| formula | case | method | remark | result |
|---|---|---|---|---|
| clean Ru(0001) | surface Ru atom (bonded to H and 9 Ru; level with the adsorbate-free surface's top heavy atom; one of 6 alike) beside reacted PH3 (split into P (on Ru) and 3 × H (on Ru)), 0.99 nm⁻² coverage | RPBE ΔSCF on r2SCAN+rVV10 geometries | its lab check passed, but had no case like this; other products may be lower | EB(Ru 3d5/2) (EF = 0, calibrated to one experimental line) 279.70 eV; ruthenium 3d5/2 core-electron binding energy shift (ΔCEBE) from the same level in the substrate -0.29 eV |
| bare RuAl (110) substrate | surface Ru atom (bonded to 6 Al and 4 Ru, and to O of the adsorbate; 0.1 Å above the adsorbate-free surface's top heavy atom) beside intact adsorbed SiMe3(OMe), 1.00 nm⁻² coverage | PBEsol ΔSCF on r2SCAN+rVV10 geometries | its lab check passed, but had no case like this; its calibration, in a metal, may not carry over; at best metastable, as a reacted form is lower | EB(Ru 3d5/2) (EF = 0, calibrated to one experimental line) 278.77 eV |